First-principles data

[DFT (r2SCAN)] indium bismuth antimonide (In₄Bi₃Sb) [P-43m, cubic]: enthalpy of mixing ΔH_mix from the F-43m end members InSb and InBi = 3.524 meV per atom